First-principles data

When N-doped GaAs (F-43m, 6.25% of As sites substituted, 1.4×10²¹ cm⁻³) (non-SOC calculation, ordered array of neutral impurities, host at its undoped r2SCAN lattice constants) is calculated with TASK on r2SCAN geometries (remark: not checked against measurements), the height of the L valley above the bottom of the conduction band in the pure host is 0.340 eV. When bulk SiGe (F-43m) in which 3.7% of the germanium sites are occupied by aluminum (impurity density 8.7×10²⁰ cm⁻³) (ordered alloy, neutral dopants in a periodic supercell, undoped r2SCAN lattice parameters, without SOC) is calculated with HSE06 on r2SCAN geometries (remark: not checked against measurements), the height of the L valley above the bottom of the conduction band in the pure host is 0.430 eV and the dopant-induced change in the L-valley offset from the conduction band edge is 0.015 eV. When bulk SiGe (F-43m) in which 3.12% of the silicon sites are occupied by indium (impurity density 7.3×10²⁰ cm⁻³) (ordered alloy, neutral dopants in a periodic supercell, undoped r2SCAN lattice parameters, without SOC) is calculated with TASK on r2SCAN geometries (remark: not checked against measurements), the height of the L valley above the bottom of the conduction band in the pure host is 0.541 eV and the dopant-induced change in the L-valley offset from the conduction band edge is 0.019 eV. We ran r²SCAN on bulk GaAs (F-43m) in which 3.7% of the arsenic sites are occupied by carbon (impurity density 8.1×10²⁰ cm⁻³) (non-SOC calculation, ordered array of neutral impurities, host at its undoped r2SCAN lattice constants) (remark: not checked against measurements) and found that its height of the L valley above the bottom of the conduction band in the pure host is 0.410 eV and its dopant-induced change in the L-valley offset from the conduction band edge is 0.171 eV.